Simulation summary

crystal	space group	system	theory	¹⁷O NQCC [MHz]	site spin magnetisation (Voronoi-cell integration) [electrons]
monoclinic HfO2	P21/c, no. 14	carbon-lanthanum pair (CO–LaHf), charge 0, spin 1/2, on the O site with 4 Hf at a mean 2.20 Å, about C1 symmetry, nucleus: O with 4 Hf at 2.12 to 2.35 Å, 2.6 Å from the atom with the most spin	r²SCAN on HSE06 geometries	-1.40	0.029